First-principles data

Calculations on a Si atom (bonded to 1 O at 1.68 Å and 2 Si at 2.40 Å; 2.5 Å from the defect's centre; 1.3 Å into the Si from the interface) at a regular Si-Si bond with added F (charge -1; 1.2 Å into the Si from the interface) in a stack of nitrided SiO2 on Si(001) with r2SCAN ΔSCF on HSE06 geometries (remark: atoms' shifts narrowly missed their lab check; one small model of the interface; atoms move off their sites; the frozen core made Si's shifts 12% too large in test molecules) yield a BE(Si 2p) − mean BE(Si 2p inside defect-free Si) of -0.03 eV.
With PBEsol ΔSCF on HSE06 geometries, we obtain for a Si atom (bonded to 4 C at 1.88 to 1.89 Å; 6.4 Å into the 4H-SiC from the interface at the C face (000-1) of 4H-SiC) in a stack of SiO2/4H-SiC stack with (0001) and (000-1) interfaces (remark: atoms' shifts narrowly missed their lab check; one small model of the interface; the frozen core made Si's shifts 12% too large in test molecules) a Si 2p BE shift (reference: mean peak position inside the 4H-SiC) of 0.02 eV, an initial-state part of the Si 2p XPS chemical shift, measured from the mean peak position inside the 4H-SiC of 0.02 eV and a final-state contribution to the Si 2p core-level shift relative to the mean line inside the 4H-SiC of 0.00 eV.